Crystal; Space group; Case; Method; Theoretical VBM–CBM gap [eV]; observed
Au2P2SeS3; Cm; -; rVV10; 0.0; -
Y₃In₃ZrTe₈; No. 166; -; LDA; 0.0; -
rhombohedral indium monoselenide; -; +4.5% shear strain between [1-100] and [0001]; r2SCAN+D3(BJ); 0.8; unstrained InSe (γ, R3m): band gap 1.25 eV (single crystal, 298 K, PL peak energy, exfoliated multilayer flake about 20 nm thick, photoluminescence)
Zr₂SSe₂Te; No. 6; +0.8% uniaxial strain along [001]; HSE12; 0.5; -
Mg6IrAg2; P-3m1; -; r2SCAN; 0.0; -
ZrMgSi; P-6m2; on the lattice of ZrZnSi; WC; 0.0; -
Na₂SrSnI₆; No. 146; -; DSH; 4.6; -
ZrTiPd; P4/nmm; -0.8% biaxial strain in the (001) plane; rev-vdW-DF2; 0.0; -
Ag2B2TeS2Se; C2; +2.4% biaxial strain in the (001) plane; HSE06; 2.1; -
La6Sb2Bi3As; C2; -; HSE06; 0.0; -
ZnIn₆SnN₈; No. 111; -; HISS; 1.1; -
In₃AlAsSb₃; No. 8; -; PBE0; 0.9; -